Computed values

1. single manganese adatom on a bare InP(110) surface: r2SCAN+rVV10 (remark: this method missed its lab check on metal adatoms; one such structure, met by chance) E_ads relative to the isolated atom, incorporated or surface-restructured configuration -3.032 eV
2. Co on Mo(110)-supported pseudomorphic bilayer Pd (one adatom): r2SCAN+rVV10 (remark: this method missed its lab check on metal adatoms; the added element's arrangement is assumed; one such structure, met by chance) E_ads relative to the isolated atom, incorporated or surface-restructured configuration -4.029 eV
3. a single Zr adatom on Ru(0001), with a full layer of H in fcc hollows: r2SCAN+rVV10 (remark: this method missed its lab check on metal adatoms; one such structure, met by chance) E_ads relative to the isolated atom, incorporated or surface-restructured configuration -6.030 eV
4. single W adatom on Al(111) with Pd in a quarter of its top layer: r2SCAN+rVV10 (remark: this method missed its lab check on metal adatoms; functionals disagree on its spin; the added element's arrangement is assumed; one such structure, met by chance) E_ads relative to the isolated atom, incorporated or surface-restructured configuration -6.946 eV